Computed values

Within DFT-HSE06, Ga on In's site next to interstitial O in bixbyite In2O3 (Ia-3) (in its lowest form at each charge) (remark: the supercell may bias an open shell's anisotropy; not checked against measurements) is found to have a CTL (+2/+1) referenced to the valence band edge, cell volume changed hydrostatically by -1.5% of 0.615 eV, a CTL (+2/+1) referenced to the valence band edge, cell volume changed hydrostatically by +1.5% of 0.782 eV, an ε(+2/+1) − E_VBM at -2% (001) biaxial strain, lowest-energy orientation of 0.744 eV, an ε(+2/+1) − E_VBM at +2% (001) biaxial strain, lowest-energy orientation of 0.873 eV, a (+2/+1) charge transition level above the VBM at -1% strain under uniaxial stress along [110], most favorable defect orientation of 0.700 eV and a (+2/+1) charge transition level above the VBM at +1% strain under uniaxial stress along [110], most favorable defect orientation of 0.706 eV.

A substitutional Au impurity adjacent to interstitial Mn in diamond cubic Si (Fd-3m) (in its lowest form at each charge) was studied in DFT-HSE06, where its CTL (0/-1) referenced to the valence band edge, cell volume changed hydrostatically by -1.5% equals 0.826 eV, its CTL (0/-1) referenced to the valence band edge, cell volume changed hydrostatically by +1.5% equals 0.816 eV, its ε(0/-1) − E_VBM at -2% (001) biaxial strain, lowest-energy orientation equals 0.812 eV, its ε(0/-1) − E_VBM at +2% (001) biaxial strain, lowest-energy orientation equals 0.749 eV, its (0/-1) charge transition level above the VBM at -1% strain under uniaxial stress along [110], most favorable defect orientation equals 0.809 eV and its (0/-1) charge transition level above the VBM at +1% strain under uniaxial stress along [110], most favorable defect orientation equals 0.802 eV.

Zn on Ga's site next to a vacancy of P in zinc-blende GaP (F-43m) (in its lowest form at each charge) was studied in DFT-HSE06 (remark: not checked against measurements), where its CTL (0/-1) referenced to the valence band edge, cell volume changed hydrostatically by -1.5% equals 1.524 eV, its CTL (0/-1) referenced to the valence band edge, cell volume changed hydrostatically by +1.5% equals 1.592 eV, its ε(0/-1) − E_VBM at -2% (001) biaxial strain, lowest-energy orientation equals 1.363 eV, its ε(0/-1) − E_VBM at +2% (001) biaxial strain, lowest-energy orientation equals 1.446 eV, its (0/-1) charge transition level above the VBM at -1% strain under uniaxial stress along [110], most favorable defect orientation equals 1.464 eV and its (0/-1) charge transition level above the VBM at +1% strain under uniaxial stress along [110], most favorable defect orientation equals 1.526 eV.